Calculated properties

(010) SnSi2Ge3 surface (Imm2), 6.1 Å film with H-terminated surfaces by LDA (remark: doubtful: it includes the strain energy of another functional's geometry) → surface energy referenced to the bulk and molecular H2 0.090 J/m2
TiSnS2Se2 (P3m1), substitutional P impurity at the S site (site 2 of 2), 12.5% P substitution by PBE+D3(BJ) → D(E) averaged from about 0.4 eV below to about 0.4 eV above E_F 0.303 states/eV per atom